clean Pd(111), recoil ejection of Pd from the surface, kick along the outward normal to the Pd atom, which has 9 Pd-Pd bonds to the surface and is outermost, 0.79 nm² cell at 0 K, one trajectory after a recoil of 5.729 eV by r2SCAN molecular dynamics => gain in potential energy (at 159.88 fs) 4.79 eV, gain in potential energy (at 207.88 fs) 4.97 eV
H diffusion in bulk hcp Ti by GGA-PBEsol (remark: the same calculation in r2SCAN missed its lab check) => migration barrier of the interstitial H 0.54 eV
a-InGaO (In:Ga = 2:1), O atom (bonded to 3 In and 1 Ga; 3.24 Å from the defect) at interstitial H (charge -1; as a hydroxyl; nearest metals Ga at 2.3 Å, Ga at 2.4 Å, In at 2.6 Å, In at 2.8 Å and Ga at 3.0 Å) by LAK on r2SCAN geometries (remark: such values missed their lab check; a learned potential made the glass; it may ionize in a larger cell; metals trap two of the electrons, and in HSE06 such forms are almost never as stable as charge +1; includes a lasting rearrangement of the glass) => quadrupole coupling C_Q of ¹⁷O -1.37 MHz
R3m-phase InGaZnO$_{4}$ doped on the Ga site at V/(V + Ga) = 11.1 at.% (1.4×10²¹ V atoms/cm³), crystal with Ga and Zn in separate layers, periodic array of neutral dopants, at the undoped r2SCAN lattice, site symmetry m, no spin-orbit coupling by HSE06 on r2SCAN geometries (remark: not checked against measurements; another form is close in energy, and other methods may prefer it) => calculated mean energy of the majority-spin V d level in the gap (above the valence band edge) 1.51 eV, calculated bottom of the majority-spin V d level in the gap (above the valence band edge) 1.48 eV, calculated top of the majority-spin V d level in the gap (above the valence band edge) 1.53 eV, filling of the majority-spin V d level in the gap 100 %, share on V of the majority-spin V d level in the gap 76 %
a-InZnO (In:Zn = 1:3), H atom (neighbours Zn at 1.61 Å (which has 3 O), Zn at 2.04 Å (4 O), In at 2.31 Å (5 O); nearest O at 2.66 and 2.80 Å) at an O vacancy holding one H (charge +1; as H on metal; the missing O was bonded to 1 In and 3 Zn; nearest metals Zn at 1.7 Å, Zn at 2.2 Å, In at 2.2 Å, Zn at 2.5 Å and Zn at 3.2 Å) by HSE06 on r2SCAN geometries (remark: such values missed their lab check, which had only other elements; a learned potential made the glass) => quadrupole coupling C_Q of ²H 0.060 MHz, field-gradient asymmetry η 0.26
silicon (100)-(2×1) with a single chlorine on each dimer atom, etch step (*O)2(*SiCl)SiCl + Cl(g) → (*O)2SiCl2 + *SiCl• (Cl• breaking the Si-Si dimer bond; O inserted in two of its back bonds), 1.18 nm² cell by HSE06-D3(BJ)//r2SCAN+rVV10 with a CCSD(T) cluster correction (remark: not checked against measurements; its electronic state is in doubt; without the halogen atom's spin-orbit coupling) => reaction energy (from the separated reactants to the product) -1.91 eV
aluminum nitride (AlN), Ir incorporated on the Al sublattice (IrAl), charge +1, spin 1/2, about C1 symmetry, nucleus: Ir with 4 N at 1.97 to 2.06 Å, part of the defect and with the most spin by HSE (remark: transition-metal guests' couplings missed their lab check; much of the isotropic part may be the PAW potential's error; the PAW potential made test molecules' isotropic parts too large; the orbital term is left out, and may be large; the isotropic part lacks core polarization; in a test radical the isotropic part was over 25% off the all-electron value) => principal ¹⁹³Ir hyperfine value (smallest in size) -10.2 MHz, principal ¹⁹³Ir hyperfine value (middle in size) -62.5 MHz, principal ¹⁹³Ir hyperfine value (largest in size) -105 MHz
hydroxylated m-HfO$_{2}$(001) (7.6 bridging OH nm⁻²), reaction O-H* + O-SiH2(NEt2)* → (O)2SiH2* + HNEt2 (later ligand exchange; following O-H* + SiH2(NEt2)2 → O-SiH2(NEt2)* + HNEt2; the grafted Si is bonded to one O of the surface), 1.06 nm² cell by r2SCAN+rVV10 (remark: not checked against measurements) => reaction energy (to the separated products) 0.17 eV, reaction energy (to the adsorbed products, before desorption) -0.61 eV, desorption energy of the gaseous product 0.78 eV
α-aluminium oxide, interstitial Au (Au$_\text{i}$), charge 0, spin 1/2, about C1 symmetry by HSE (remark: this charge is never the stable one) => net spin on all the Al atoms 0.17 electrons, net spin on all the Au atoms 0.24 electrons, net spin on all the O atoms 0.59 electrons
the gas-phase dissociative electron attachment e⁻ + MnCp(CO)2(N2) → MnCp(CO)2⁻ + N2 by ωB97M-V//ωB97X-D3(BJ) (remark: not checked against measurements; the double hybrid and the other functionals disagree) => thermochemical threshold energy at 0 K -0.41 eV
amorphous In-Ga-Zn-O (In:Ga:Zn = 3:2:1), O atom (bonded to 3 In and 1 Ga; 3.65 Å from the defect) at interstitial H (charge -1; as H on metal; nearest metals In at 1.8 Å, In at 1.9 Å, Ga at 2.9 Å, Ga at 3.0 Å and Ga at 3.1 Å) by LAK on r2SCAN geometries (remark: such values missed their lab check; a learned potential made the glass; usually not the lowest form at this charge; includes a lasting rearrangement of the glass) => quadrupole coupling C_Q of ¹⁷O 2.00 MHz
F(ads) on RhAl(110) with Al/Rh termination and 7.9 C(ads) per nm² already present, 1.01 nm² cell by optB88-vdW//rev-vdW-DF2 (remark: the same calculation in rev-vdW-DF2 missed its lab check on clean surfaces; the surface itself rearranges; the layer rearranges into a higher form than its reference, and a lower one may exist; an adsorbed state may be short-lived; the layer has a lower arrangement that the search missed; may include a further rebuilding of the surface; the layer is metastable) => adsorption energy (negative if bound) -6.10 eV, change in adsorption energy from the clean surface (positive if weaker) -1.34 eV
monoclinic zirconium oxide (P2$_{1}$/c), La–Cl defect pair (LaZr–ClO), in its lowest form at each charge by HSE (remark: not checked against measurements) => change in formation energy at a hydrostatic volume change of -1.5% (charge 0) 286 meV, change in formation energy at a hydrostatic volume change of +1.5% (charge 0) -328 meV, change in formation energy at -2% biaxial strain in the (001) plane (charge 0) 995 meV, change in formation energy at +2% biaxial strain in the (001) plane (charge 0) -894 meV, change in formation energy at -1% strain under uniaxial stress along [100] (charge 0) 67 meV, change in formation energy at +1% strain under uniaxial stress along [100] (charge 0) -83 meV
bixbyite-phase In$_{2}$O$_{3}$ (111) surface after fluorination (3.4 × 10¹⁴ bridging F atoms/cm²), Mo atom (in F5Mo; bonded to 5 F, and to O of the surface) of reacted MoF6 (split into F5MoO (with O from the slab, on In) and F (on In)), coverage 0.56 per nm² by r2SCAN on r2SCAN+rVV10 geometries (remark: other products may be lower; less sure, as electrons probably drifted into a level that the hole pulls down) => Bader charge of Mo (with the core hole, counting its charge) 2.70 e, adsorbate's gain of Bader electrons with the core hole (which overstates the charge transfer) 0.97
homogeneous gas-phase protolytic reaction between SiBr$_{4}$ and CH$_{3}$CH(CH$_{3}$)OH producing SiBr$_{3}$OCH(CH$_{3}$)$_{2}$ and HBr by transition-state theory with Eckart tunneling on r2SCAN-D4//ωB97X-D3(BJ) (remark: the same calculation in ωB97M-V missed its lab check on rates; part of the path wasn't followed, so the barrier may be higher) => log10 of the rate constant in cm³ molecule⁻¹ s⁻¹ (100 °C, high-pressure limit) -21.5, log10 of the rate constant in cm³ molecule⁻¹ s⁻¹ (200 °C, high-pressure limit) -20.2, log10 of the rate constant in cm³ molecule⁻¹ s⁻¹ (300 °C, high-pressure limit) -19.4, log10 of the rate constant in cm³ molecule⁻¹ s⁻¹ (400 °C, high-pressure limit) -18.8
shorted capacitor of wurtzite AlN (0001) on Pt(111) and under Ti-ended TiN(111), 8 cation planes thick, fcc Pt and rock-salt TiN strained to fit the film, abrupt single-domain model, polarized away from the top interface by PBEsol on r2SCAN+rVV10 geometries (remark: not checked against measurements) => out-of-plane electric field in the film (negative if it opposes the polarization) 6.6 MV/cm